Simulation summary

compound  symmetry  system  functional  remark  result
TiAl3  I4/mmm  Hg substituting for Al (site 1 of 5), 8.33% Hg  OFR2  -  D(E) averaged from about 0.4 eV below to about 0.4 eV above EF 0.434 states/eV per atom
Ag2 Cu1 S4 Si1  #82  neutral vacant Cu site, 32 atoms per supercell  HISS  doubtful: the average over energy may be far from the value at the Fermi level itself, and can even change the other way  D(E) averaged from about 0.4 eV below to about 0.4 eV above EF 0.523 states/eV per atom
Fe4 P2 Sc1  #136  -  DFT-PBEsol  -  D(E) averaged from about 0.4 eV below to about 0.4 eV above EF 0.973 states/eV per atom; electron spin polarization in an energy window around EF -6.45 %; highest spin moment of any atom 0.650 Bohr magnetons
Bi1 F6 Mo1  #148  neutral Mo on the Bi site, 32 atoms per supercell, pure elements as reference  DFT-PBEsol  -  E_form 1.38 eV
Cd1 Pb1 Se4 Sn2  #10  neutral vacant Sn site (site 2 of 2), 32 atoms per supercell, pure elements as reference  PET-OMat-S (machine-learned potential)  -  E_form 0.93 eV
O4 Si1 Sr2  #139  -  DFT-r2SCAN  doubtful  hole conductivity effective mass (directional harmonic mean) 1.116 mₑ
Cu2 Ga4 Ni1 Sr1  #166  (10-10) slab, 3.6 Å thick  DFT-HSE06  -  calculated energy gap 0.00 eV
Y3NbRu4  P4/mmm  (110) surface, 4.6 Å film  DFT-r2SCAN  -  D(E) averaged from about 0.2 eV below to about 0.2 eV above EF 0.608 states/eV per atom